Relaxed structures from a DFT study of interstitial H in ZnTe (F-43m)

They can include metastable forms, forms that only their symmetry keeps from distorting, and reference structures, such as a clean host or a free molecule. Many lattices were held, and may come from another functional. Learned potentials proposed many of the starting structures, and made any amorphous part.

A supercell with the defect (1 H, 32 Te and 32 Zn atoms, charge +1), relaxed in r2SCAN:
65
Lattice="0 0 12.2279 0 12.2279 0 -12.2279 0 0" pbc="T T T"
Zn -9.137 3.051 0.022
Zn -3.067 9.206 0.022
H -0.879 5.381 0.733
Te -10.681 1.514 1.522
Te -4.618 1.491 1.546
Te -7.621 4.583 1.531
Te -4.591 7.648 1.522
Te -7.633 10.701 1.538
Te -1.524 10.713 1.529
Te -10.652 7.679 1.565
Te -1.745 4.362 1.751
Zn -12.128 2.968 3.146
Zn -6.132 3.046 3.068
Zn -9.137 6.092 3.062
Zn -6.117 9.177 3.062
Zn -0.024 9.201 3.061
Zn -9.165 12.221 3.065
Zn -3.066 12.215 3.064
Zn -3.167 6.19 3.161
Te -7.645 1.518 4.596
Te -1.536 1.509 4.605
Te -10.681 4.592 4.6
Te -4.618 4.568 4.623
Te -7.64 7.643 4.589
Te -1.52 7.647 4.592
Te -10.697 10.695 4.588
Te -4.586 10.693 4.593
Zn -9.165 3.049 6.121
Zn -3.066 3.05 6.127
Zn -12.224 6.123 6.115
Zn -6.132 6.128 6.13
Zn -9.168 9.176 6.113
Zn -3.062 9.176 6.115
Zn -12.215 12.221 6.12
Zn -6.117 12.223 6.119
Te -10.697 1.526 7.647
Te -4.586 1.521 7.649
Te -7.633 4.576 7.641
Te -1.524 4.585 7.629
Te -10.694 7.643 7.642
Te -4.584 7.644 7.644
Te -7.641 10.696 7.646
Te -1.534 10.709 7.632
Zn -0.024 3.053 9.14
Zn -9.138 6.124 9.136
Zn -3.067 6.092 9.136
Zn -12.218 9.21 9.132
Zn -9.168 0.001 9.166
Zn -3.062 -0.001 9.166
Zn -6.117 3.052 9.165
Zn -6.115 9.176 9.166
Te -7.64 1.525 10.698
Te -1.52 1.522 10.695
Te -10.652 4.549 10.663
Te -4.591 4.592 10.694
Te -7.638 7.645 10.697
Te -1.564 7.687 10.655
Te -10.694 10.7 10.699
Te -4.584 10.697 10.698
Zn -11.85 6.494 11.847
Zn -3.167 2.953 12.152
Zn -6.121 6.122 12.219
Zn -9.138 9.206 12.218
Zn -12.224 12.226 12.219
Zn -6.132 12.212 12.214

A supercell with the defect (1 H, 32 Te and 32 Zn atoms, charge +1), relaxed in HSE06:
65
Lattice="0 0 12.2279 0 12.2279 0 -12.2279 0 0" pbc="T T T"
Zn -9.135 3.05 0.023
Zn -3.066 9.204 0.024
H -0.901 5.373 0.741
Te -10.68 1.514 1.52
Te -4.621 1.489 1.547
Te -7.62 4.584 1.53
Te -4.591 7.649 1.521
Te -7.631 10.703 1.538
Te -1.524 10.714 1.528
Te -10.649 7.683 1.567
Te -1.754 4.358 1.756
Zn -12.124 2.966 3.148
Zn -6.132 3.044 3.07
Zn -9.135 6.091 3.064
Zn -6.116 9.177 3.063
Zn -0.025 9.202 3.061
Zn -9.165 12.219 3.066
Zn -3.065 12.213 3.065
Zn -3.172 6.191 3.166
Te -7.646 1.517 4.597
Te -1.538 1.511 4.603
Te -10.68 4.594 4.6
Te -4.621 4.567 4.625
Te -7.64 7.645 4.588
Te -1.52 7.647 4.591
Te -10.698 10.695 4.587
Te -4.586 10.693 4.594
Zn -9.165 3.048 6.123
Zn -3.065 3.049 6.129
Zn -12.223 6.123 6.116
Zn -6.132 6.131 6.131
Zn -9.168 9.177 6.113
Zn -3.061 9.175 6.117
Zn -12.216 12.223 6.119
Zn -6.116 12.223 6.119
Te -10.698 1.527 7.647
Te -4.586 1.52 7.649
Te -7.631 4.576 7.639
Te -1.524 4.586 7.627
Te -10.694 7.644 7.642
Te -4.583 7.645 7.646
Te -7.642 10.697 7.645
Te -1.534 10.711 7.63
Zn -0.025 3.053 9.14
Zn -9.135 6.122 9.134
Zn -3.066 6.09 9.137
Zn -12.218 9.212 9.13
Zn -9.168 0.001 9.165
Zn -6.116 3.051 9.165
Zn -6.114 9.176 9.165
Zn -3.061 12.225 9.167
Te -7.64 1.526 10.697
Te -1.52 1.523 10.695
Te -10.649 4.546 10.659
Te -4.591 4.592 10.693
Te -7.639 7.645 10.697
Te -1.564 7.688 10.653
Te -10.694 10.7 10.698
Te -4.583 10.696 10.697
Zn -11.833 6.507 11.835
Zn -3.172 2.948 12.151
Zn -6.12 6.122 12.22
Zn -9.135 9.208 12.22
Zn -12.223 12.226 12.219
Zn -6.132 12.21 12.211

A supercell with the defect (1 H, 32 Te and 32 Zn atoms, charge +1), relaxed in PBEsol:
65
Lattice="0 0 12.2279 0 12.2279 0 -12.2279 0 0" pbc="T T T"
Zn -9.137 3.052 0.023
Zn -3.069 9.206 0.022
H -0.886 5.391 0.723
Te -10.678 1.512 1.523
Te -4.621 1.487 1.547
Te -7.62 4.582 1.532
Te -4.591 7.647 1.523
Te -7.633 10.7 1.538
Te -1.525 10.713 1.528
Te -10.646 7.683 1.564
Te -1.753 4.35 1.764
Zn -12.127 2.969 3.145
Zn -6.133 3.044 3.07
Zn -9.137 6.091 3.062
Zn -6.116 9.176 3.062
Zn -0.024 9.2 3.058
Zn -9.164 12.219 3.066
Zn -3.067 12.214 3.064
Zn -3.168 6.183 3.161
Te -7.645 1.516 4.598
Te -1.538 1.509 4.605
Te -10.678 4.591 4.602
Te -4.622 4.567 4.627
Te -7.64 7.644 4.588
Te -1.52 7.646 4.591
Te -10.698 10.694 4.588
Te -4.586 10.693 4.594
Zn -9.164 3.048 6.123
Zn -3.067 3.05 6.128
Zn -12.225 6.123 6.114
Zn -6.134 6.129 6.132
Zn -9.168 9.178 6.111
Zn -3.06 9.175 6.114
Zn -12.216 12.222 6.12
Zn -6.116 12.223 6.119
Te -10.698 1.526 7.647
Te -4.586 1.52 7.649
Te -7.633 4.576 7.642
Te -1.525 4.586 7.629
Te -10.692 7.644 7.639
Te -4.584 7.645 7.644
Te -7.641 10.697 7.645
Te -1.533 10.709 7.633
Zn -0.024 3.056 9.142
Zn -9.137 6.129 9.136
Zn -3.069 6.092 9.136
Zn -12.211 9.211 9.131
Zn -9.168 0.003 9.164
Zn -3.06 0 9.167
Zn -6.116 3.052 9.165
Zn -6.113 9.179 9.163
Te -1.565 7.692 10.65
Te -7.64 1.525 10.698
Te -1.52 1.523 10.696
Te -10.646 4.55 10.659
Te -4.591 4.591 10.695
Te -7.635 7.647 10.695
Te -10.692 10.703 10.698
Te -4.584 10.698 10.697
Zn -11.855 6.491 11.851
Zn -12.225 0 12.219
Zn -3.168 2.953 12.159
Zn -6.121 6.122 12.219
Zn -9.137 9.206 12.213
Zn -6.134 12.21 12.213

A supercell with the defect (1 H, 32 Te and 32 Zn atoms, charge +1), relaxed in RPBE:
65
Lattice="0 0 12.2279 0 12.2279 0 -12.2279 0 0" pbc="T T T"
Zn -9.132 3.05 0.026
Zn -3.068 9.208 0.025
H -0.891 5.398 0.716
Te -10.677 1.51 1.519
Te -4.618 1.49 1.545
Te -7.616 4.582 1.532
Te -4.592 7.649 1.519
Te -7.632 10.701 1.539
Te -1.524 10.716 1.528
Te -10.651 7.676 1.577
Te -1.746 4.362 1.752
Zn -12.119 2.977 3.137
Zn -6.128 3.043 3.07
Zn -9.132 6.088 3.064
Zn -6.115 9.177 3.063
Zn -0.027 9.202 3.06
Zn -9.164 12.218 3.068
Zn -3.065 12.217 3.064
Zn -3.164 6.192 3.157
Te -7.644 1.516 4.598
Te -1.535 1.516 4.598
Te -10.677 4.595 4.604
Te -4.618 4.569 4.624
Te -7.64 7.646 4.589
Te -1.518 7.647 4.592
Te -10.698 10.693 4.589
Te -4.584 10.694 4.594
Zn -9.164 3.046 6.124
Zn -3.065 3.05 6.125
Zn -12.222 6.125 6.116
Zn -6.133 6.132 6.131
Zn -9.171 9.175 6.116
Zn -3.061 9.175 6.115
Zn -12.216 12.226 6.115
Zn -6.116 12.223 6.119
Te -10.698 1.525 7.649
Te -4.584 1.52 7.648
Te -7.632 4.575 7.641
Te -1.524 4.586 7.626
Te -10.694 7.641 7.646
Te -4.584 7.646 7.645
Te -7.642 10.696 7.646
Te -1.534 10.712 7.629
Zn -0.027 3.054 9.14
Zn -9.143 6.116 9.141
Zn -3.068 6.089 9.134
Zn -12.222 9.209 9.133
Zn -3.061 -0.001 9.167
Zn -6.115 3.051 9.165
Zn -6.118 9.175 9.167
Zn -9.171 12.226 9.167
Te -7.64 1.525 10.696
Te -1.518 1.522 10.695
Te -10.651 4.537 10.666
Te -4.592 4.595 10.693
Te -7.644 7.644 10.698
Te -1.574 7.688 10.654
Te -10.694 10.695 10.7
Te -4.584 10.696 10.696
Zn -11.848 6.495 11.847
Zn -3.164 2.957 12.15
Zn -6.123 6.124 12.217
Zn -9.143 9.201 12.226
Zn -12.222 12.226 12.217
Zn -6.133 12.211 12.21
